Computed values

formula  symmetry  case  method  double donor level (+2/+1) above E$_{v}$ [eV]  double donor level (+2/+1) below E$_{c}$ [eV]  donor level (+1/0) above E$_{v}$ [eV]  donor level (+1/0) below E$_{c}$ [eV]  acceptor level (0/-1) above E$_{v}$ [eV]  acceptor level (0/-1) below E$_{c}$ [eV]
CdBeTe2  I-42d  Cd on Te's site  HSE06 hybrid DFT  1.09  1.64  1.19  1.54  1.80  0.93